Simulation summary

[DFT (PBEsol)] YPt2B2 (Fddd, #70): formation enthalpy = -0.61 eV per atom
[PET-OMAD-S (machine-learned potential)] InGeP (P3m1): formation enthalpy = 0.00 eV per atom
[r2SCAN meta-GGA] Ir2CoRuSi2 (P3m1): formation enthalpy = -0.36 eV per atom
[WC] MgCd3S3Se (Fmm2, #42) (remark: doubtful: it includes the strain energy of another functional's geometry): formation enthalpy = -0.80 eV per atom